tetragonal Ag3Hf(100) surface in P4/nmm, #129 (thickness t = 9.6 Å) was studied in optB88-vdW (remark: doubtful: it includes the strain energy of another functional's geometry), where its surface energy equals 1.56 J/m².
Within DFT-PBEsol, Zn on the Ga site (ZnGa) (site 1 of 2) in tetragonal AlGa3Sb4 in P-4m2, #115 (1/12 substitution) is found to have a calculated widest gap near the Fermi level of 0.304 eV and a calculated gap between filled and empty levels of 0.000 eV.
A neutral Al vacancy (next to 6 Al, 3 Nb and 3 Zr) in Zr3NbAl2C2 in P3m1 (32-atom cell, from the pure elements) was studied in mBEEF (remark: doubtful: it includes the strain energy of another functional's geometry), where its formation energy equals 3.16 eV.
tetragonal CoHf2Ge2(100) surface in P4/mbm, #127 (thickness t = 12.4 Å) was studied in DFT-PBEsol, where its density of states within about 0.2 eV of the Fermi level equals 0.422 states/eV per atom.
monoclinic rubidium ozonide(001) surface in P2_1/c, #14 (thickness t = 3.7 Å) was studied in DFT-r2SCAN, where its electron affinity equals 3.91 eV.
Within DFT-r2SCAN, trigonal BiSn3Cu2Au2(11-20) surface in P3m1, #156 (thickness t = 10.7 Å) is found to have a work function of 4.37 eV.
Sc3Co2Ga in P4/mmm was studied in DFT-r2SCAN, where its density of states within about 0.4 eV of the Fermi level equals 0.419 states/eV per atom, its spin polarisation near the Fermi level equals 25.96 % and its largest spin moment on one atom equals 1.207 μB.
Within r²SCAN+rVV10, tetragonal Mo4Zr(100) surface in I4/m, #87 (thickness t = 10.7 Å) is found to have a calculated band gap of 0.00 eV.
A neutral Zn vacancy (site 3 of 3) in CdZn5O6 in C2/m (24-atom cell) was studied in DFT-PBEsol (remark: doubtful: the moment doesn't fit the electron count, so bands are partly filled on this k-mesh), where its net spin moment of the cell equals 1.539 μB and its largest spin moment on one atom equals 0.125 μB.
A neutral Sb antisite on the Pt site (SbPt) in rhombohedral Pt3Ca2Sb in R-3m, #166 (24-atom simulation cell) was studied in DFT-r2SCAN, where its density of states within about 0.4 eV of the Fermi level equals 0.375 states/eV per atom.
Within DFT-HSE06, a neutral Cd antisite on the In site (CdIn) in monoclinic InCd2CuSe4 in Cm, #8 (vs. pure elements, 32 atoms/cell) (remark: doubtful: it includes the strain energy of another functional's geometry) is found to have a formation energy of 0.78 eV.
Mn5Si3-type Zr5Si3 in P6_3/mcm, #193 was studied in OFR2, where its density of states within about 0.4 eV of the Fermi level equals 0.523 states/eV per atom.